{"compound": "vacant O site near the interface of orthorhombic-phase Hf0.5Zr0.5O2(100) on amorphous SiO2", "system": "1.8 Å into the orthorhombic Hf0.5Zr0.5O2 from interface 2", "method": "HSE06", "remark": "one site in one model; this method missed its lab check", "transition level above valence band of orthorhombic Hf0.5Zr0.5O2 (+2/+1) [eV]": 3.79, "transition level above valence band of orthorhombic Hf0.5Zr0.5O2 (+1/0) [eV]": 4.03, "transition level above valence band of orthorhombic Hf0.5Zr0.5O2 (0/-2) [eV]": 4.96}